formula  space group  system  functional  result
V2MoWS8  Pmm2  -  rVV10  formation energy -0.9 eV/atom
Ca2TeSO8  P-4m2  -  HSE  mean electron effective mass 1.30 m_e
PdAl2  Fm-3m  -1.5% biaxial strain in the (110) plane  GGA-PBEsol  volume 17 Å³/atom
Ti3W  Immm  -  PET-OMat-S (machine-learned potential)  volume 17 Å³/atom